Simulation summary

Q: What does r²SCAN give for a freestanding 0.67-nm-thick (010)-oriented thin film of NiSi (nickel monosilicide) (space group No. 62) (4 ML thick) (remark: not checked against measurements)?
A: The excess energy over the bulk crystal (0 K) is 0.450 eV/atom and the excess energy per nominal surface area (0 K) is 2.02 J/m².

Task: estimate the PBEsol on rescaled r2SCAN geometries result for a free-standing 0.48 nm diameter [100] nanowire of IrAl (space group Pm-3m) (4 atoms per repeat, as Al2Ir2) (remark: not checked against measurements).
Answer: excess energy over the bulk crystal (0 K) 2.027 eV/atom and excess energy per nominal surface area (0 K) 2.90 J/m²

Q: What does PBEsol on rescaled r2SCAN geometries give for a free-standing wire, 1.09 nm across and running along [110], of Ta (tantalum metal) (space group No. 229) (24 atoms per unit cell) (remark: not checked against measurements)?
A: The excess energy over the bulk crystal (0 K) is 1.206 eV/atom and the excess energy per nominal surface area (0 K) is 2.95 J/m².

Q: What does r²SCAN give for a freestanding 0.45-nm-thick (100)-oriented thin film of RhAl (rhodium aluminide) (space group No. 221) (3 atomic planes thick, aluminum outermost on each side) (remark: not checked against measurements; the relaxation wasn't fully converged; magnetic here, unlike the bulk, perhaps spuriously)?
A: The excess energy over the bulk crystal (0 K, surplus atoms referred to Al metal) is 0.592 eV/atom and the excess energy per nominal surface area (0 K, surplus atoms referred to Al metal) is 1.60 J/m².

Q: What does RPBE on rescaled r2SCAN geometries give for a free-standing wire, 1.02 nm across and running along [110], of NiSi2 (nickel disilicide) (space group No. 225) (24 atoms per unit cell, composition Ni8Si16) (remark: not checked against measurements)?
A: The excess energy over the bulk crystal (0 K) is 0.384 eV/atom and the excess energy per nominal surface area (0 K) is 1.17 J/m².

Q: What does RPBE on rescaled r2SCAN geometries give for a free-standing wire, 0.44 nm across and running along [100], of Mo (molybdenum) (space group No. 229) (3 atoms per unit cell) (remark: not checked against measurements; partly reconstructed from the ideal cut)?
A: The excess energy over the bulk crystal (0 K) is 2.497 eV/atom and the excess energy per nominal surface area (0 K) is 2.74 J/m².

Task: estimate the RPBE on rescaled r2SCAN geometries result for a free-standing wire, 0.43 nm across and running along [100], of Ir (iridium) (space group No. 225) (4 atoms per unit cell) (remark: not checked against measurements).
Answer: excess energy over the bulk crystal (0 K) 2.462 eV/atom and excess energy per nominal surface area (0 K) 2.95 J/m²

Q: What does r²SCAN give for a freestanding 0.23-nm-thick (111)-oriented thin film of Al (aluminum) (space group No. 225) (1 monolayer) (remark: not checked against measurements)?
A: The excess energy over the bulk crystal (0 K) is 0.856 eV/atom and the excess energy per nominal surface area (0 K) is 1.00 J/m².

Q: What does PBEsol on rescaled r2SCAN geometries give for a freestanding 0.95-nm-thick (111)-oriented thin film of Au (gold) (space group No. 225) (4 ML thick) (remark: not checked against measurements)?
A: The excess energy over the bulk crystal (0 K) is 0.223 eV/atom and the excess energy per nominal surface area (0 K) is 0.99 J/m².

Q: What does RPBE on rescaled r2SCAN geometries give for a freestanding 1.45-nm-thick (111)-oriented thin film of Cu (copper) (space group No. 225) (7 ML thick) (remark: not checked against measurements)?
A: The excess energy over the bulk crystal (0 K) is 0.114 eV/atom and the excess energy per nominal surface area (0 K) is 1.09 J/m².

Task: estimate the GGA-PBEsol result for a freestanding 0.4-nm-thick (110)-oriented thin film of CoAl (cobalt aluminide) (space group No. 221) (2 ML thick) (remark: not checked against measurements).
Answer: excess energy over the bulk crystal (0 K) 0.891 eV/atom and excess energy per nominal surface area (0 K) 2.53 J/m²

Q: What does RPBE on rescaled r2SCAN geometries give for a free-standing wire, 0.94 nm across and running along [10-10], of Ru (ruthenium metal) (space group No. 194) (24 atoms per unit cell) (remark: not checked against measurements)?
A: The excess energy over the bulk crystal (0 K) is 1.064 eV/atom and the excess energy per nominal surface area (0 K) is 2.90 J/m².

Q: What does RPBE on rescaled r2SCAN geometries give for a free-standing 1.9 nm thick (10-10) film of Os (space group P63/mmc) (16 atomic layers, both faces Os-terminated and cut 0.79 Å above the next layer) (remark: not checked against measurements)?
A: The excess energy over the bulk crystal (0 K) is 0.300 eV/atom and the excess energy per nominal surface area (0 K) is 3.19 J/m².

Task: estimate the r²SCAN result for a freestanding 0.61-nm-thick (001)-oriented thin film of TiAl (titanium aluminide) (space group No. 123) (slab of 3 atomic layers with two Al-terminated surfaces, Miller indices based on the 4-atom cell) (remark: not checked against measurements).
Answer: excess energy over the bulk crystal (0 K, surplus atoms referred to Al metal) 0.444 eV/atom and excess energy per nominal surface area (0 K, surplus atoms referred to Al metal) 1.35 J/m²

Q: What does r2SCAN on rescaled PBEsol geometries give for a free-standing 1.18 nm thick (100) film of Pt (space group Fm-3m) (6 atomic layers) (remark: not checked against measurements)?
A: The excess energy over the bulk crystal (0 K) is 0.332 eV/atom and the excess energy per nominal surface area (0 K) is 2.05 J/m².

Task: estimate the RPBE on rescaled r2SCAN geometries result for a free-standing 1.28 nm diameter [001] nanowire of WSi2 (space group I4/mmm) (75 atoms per repeat, as W25Si50) (remark: not checked against measurements).
Answer: excess energy over the bulk crystal (0 K) 0.592 eV/atom and excess energy per nominal surface area (0 K) 2.22 J/m²

Task: estimate the PBEsol on rescaled r2SCAN geometries result for a free-standing wire, 0.57 nm across and running along [100], of RuSi (ruthenium monosilicide) (space group No. 221) (6 atoms per unit cell, composition Ru3Si3) (remark: not checked against measurements).
Answer: excess energy over the bulk crystal (0 K) 1.464 eV/atom and excess energy per nominal surface area (0 K) 2.71 J/m²

Q: What does r²SCAN give for a freestanding 1.17-nm-thick (110)-oriented thin film of Nb (niobium metal) (space group No. 229) (5 ML thick) (remark: not checked against measurements)?
A: The excess energy over the bulk crystal (0 K) is 0.428 eV/atom and the excess energy per nominal surface area (0 K) is 2.20 J/m².

Q: What does r²SCAN give for a free-standing wire, 0.44 nm across and running along [001], of PtSi (platinum silicide) (space group No. 62) (6 atoms per unit cell, composition Pt3Si3) (remark: not checked against measurements; partly reconstructed from the ideal cut)?
A: The excess energy over the bulk crystal (0 K) is 1.399 eV/atom and the excess energy per nominal surface area (0 K) is 1.63 J/m².

Task: estimate the GGA-PBEsol result for a free-standing 1.39 nm thick (0001) film of Co (space group P63/mmc) (7 atomic layers) (remark: not checked against measurements).
Answer: excess energy over the bulk crystal (0 K) 0.235 eV/atom and excess energy per nominal surface area (0 K) 2.53 J/m²

Task: estimate the PBEsol on rescaled r2SCAN geometries result for a free-standing wire, 0.79 nm across and running along [100], of Al3Ti (titanium trialuminide) (space group No. 139) (D022 structure, 12 atoms per repeat, as Al9Ti3) (remark: not checked against measurements).
Answer: excess energy over the bulk crystal (0 K) 1.091 eV/atom and excess energy per nominal surface area (0 K) 2.21 J/m²

Q: What does r²SCAN give for a free-standing wire, 0.42 nm across and running along [100], of TiSi (titanium monosilicide) (space group No. 62) (6 atoms per unit cell, composition Ti3Si3) (remark: not checked against measurements; partly reconstructed from the ideal cut; magnetic here, unlike the bulk, perhaps spuriously)?
A: The excess energy over the bulk crystal (0 K) is 2.083 eV/atom and the excess energy per nominal surface area (0 K) is 2.35 J/m².

Task: estimate the r²SCAN result for a free-standing wire, 1.48 nm across and running along [100], of CuAl2 (copper dialuminide) (space group No. 140) (72 atoms per unit cell, composition Al48Cu24) (remark: not checked against measurements; partly reconstructed from the ideal cut).
Answer: excess energy over the bulk crystal (0 K) 0.357 eV/atom and excess energy per nominal surface area (0 K) 1.47 J/m²

Q: What does RPBE on rescaled r2SCAN geometries give for a free-standing 0.66 nm thick (111) film of Rh (space group Fm-3m) (3 atomic layers) (remark: not checked against measurements)?
A: The excess energy over the bulk crystal (0 K) is 0.475 eV/atom and the excess energy per nominal surface area (0 K) is 1.78 J/m².

Task: estimate the PBEsol on rescaled r2SCAN geometries result for a freestanding 0.68-nm-thick (100)-oriented thin film of AlMo3 (space group No. 223) (slab of 5 atomic layers ending in aluminum/molybdenum planes on both sides) (remark: not checked against measurements).
Answer: excess energy over the bulk crystal (0 K, surplus atoms referred to Al metal) 0.775 eV/atom and excess energy per nominal surface area (0 K, surplus atoms referred to Al metal) 2.82 J/m²

Q: What does PBEsol on rescaled r2SCAN geometries give for a freestanding 0.64-nm-thick (100)-oriented thin film of TiN (titanium mononitride) (space group No. 225) (3 ML thick) (remark: not checked against measurements)?
A: The excess energy over the bulk crystal (0 K) is 0.271 eV/atom and the excess energy per nominal surface area (0 K) is 1.47 J/m².

Q: What does r²SCAN give for a free-standing wire, 0.55 nm across and running along [100], of AlPt (space group No. 198) (8 atoms per unit cell, composition Al4Pt4) (remark: not checked against measurements; partly reconstructed from the ideal cut)?
A: The excess energy over the bulk crystal (0 K) is 1.138 eV/atom and the excess energy per nominal surface area (0 K) is 1.73 J/m².

Q: What does PBEsol on rescaled r2SCAN geometries give for a freestanding 1.74-nm-thick (111)-oriented thin film of CoSi2 (cobalt disilicide) (space group No. 225) (atomic layers: 17, termination: Si on both faces, as-cut spacing to next Si layer: 1.53 Å) (remark: not checked against measurements)?
A: The excess energy over the bulk crystal (0 K, surplus atoms referred to diamond Si) is 0.172 eV/atom and the excess energy per nominal surface area (0 K, surplus atoms referred to diamond Si) is 1.92 J/m².

Q: What does PBEsol on rescaled r2SCAN geometries give for a freestanding 1.79-nm-thick (110)-oriented thin film of W (tungsten) (space group No. 229) (8 ML thick) (remark: not checked against measurements)?
A: The excess energy over the bulk crystal (0 K) is 0.393 eV/atom and the excess energy per nominal surface area (0 K) is 3.58 J/m².

Q: What does RPBE on rescaled r2SCAN geometries give for a freestanding 0.66-nm-thick (100)-oriented thin film of TaP (tantalum phosphide) (space group No. 109) (4 ML thick) (remark: not checked against measurements)?
A: The excess energy over the bulk crystal (0 K) is 0.739 eV/atom and the excess energy per nominal surface area (0 K) is 2.46 J/m².

Task: estimate the PBEsol on rescaled r2SCAN geometries result for a freestanding 0.66-nm-thick (112)-oriented thin film of NbP (niobium phosphide) (space group No. 109) (asymmetric slab of 6 atomic layers, Nb-terminated top surface) (remark: not checked against measurements).
Answer: excess energy over the bulk crystal (0 K) 0.720 eV/atom and excess energy per nominal surface area (0 K) 2.40 J/m²

Task: estimate the RPBE on rescaled r2SCAN geometries result for a freestanding 0.69-nm-thick (100)-oriented thin film of ZrN (zirconium mononitride) (space group No. 225) (3 ML thick) (remark: not checked against measurements).
Answer: excess energy over the bulk crystal (0 K) 0.257 eV/atom and excess energy per nominal surface area (0 K) 1.16 J/m²